crystal & space group & system & theory & remark & result \\
\hline
ScBi2O4Br & P4/mmm & - & GGA-PBEsol & - & static dielectric constant ε0 28 \\
SiGe3O8 & C2 & - & PET-OMAD-S (machine-learned potential) & - & volume 15 Å³ per atom \\
Mo3Rh2Cu3 & Amm2 & - & GGA-PBEsol & - & lowest optical phonon frequency at Γ (imaginary shown as negative) 65.05 cm^-1 \\
HfSi5Mo2Ru4 & I4/mmm & - & PET-OMAD-S (machine-learned potential) & - & volume 13 Å³ per atom \\
Fe2Si (diiron silicide) & P-3m1 & applied [0001]–[11-20] shear of +2.25% & HSE12s & - & mean density of states in a window of roughly ±0.2 eV centred on EF 0.300 states/eV per atom; spin polarization P close to the Fermi level -21.05 %; largest local spin magnetic moment μ_spin 3.300 Bohr magnetons; strain energy -25.32 meV per atom; shear stress 0.041 GPa \\
Sr2Al2Si2P5N & P1 & - & vdW-DF3-opt1 & - & average electron effective mass 0.53 m0 \\
BiTlSe3 & R3m & - & PET-OMAD-S+D3(BJ) (machine-learned potential) & - & lowest optical phonon frequency at Γ (imaginary shown as negative) 44.92 cm^-1 \\
SrPbSO6 & P312 & - & SevenNet-l3i5+D3(BJ) (machine-learned potential) & - & Hill shear modulus 40.10 GPa; E_VRH 105.4 GPa; C11 207.0 GPa; C12 123.8 GPa; C13 46.69 GPa; C33 99.32 GPa \\
AgInGeO4 & I-4 & - & DD-RSH-CAM & - & calculated minimum direct band gap 4.396 eV \\
NaCd2GaS4 & I-42m & - & r2SCAN+D3(BJ) & - & volume 24 Å³ per atom \\
3R-tantalum diselenide & - & - & TM & - & mean density of states in a window of roughly ±0.2 eV centred on EF 0.787 states/eV per atom; Fermi velocity averaged over the Fermi surface 2.675 10⁵ m/s \\
AgSc2In & P4/mmm & cell parameters taken from MgSc2In & HSE06 hybrid DFT & - & calculated energy band gap 0.0 eV \\
CuAgZnTiS4 & I-4 & - & r2SCAN meta-GGA & without LO-TO splitting & highest-frequency Γ mode without LO–TO splitting 405 cm^-1 \\
ZrSn2O6 & P-31m & cell parameters taken from ZrGe2O6 & PET-OMAD-S (machine-learned potential) & - & lowest optical phonon frequency at Γ (imaginary shown as negative) 53.02 cm^-1 \\
MoWO6 & Pma2 & - & HSE06 hybrid DFT & - & mean interatomic distance between molybdenum and its 6 nearest neighbouring atoms 1.931 angstrom \\
ZrRu2Si & Fm-3m & - & GGA-PBEsol & - & calculated energy band gap 0.3 eV \\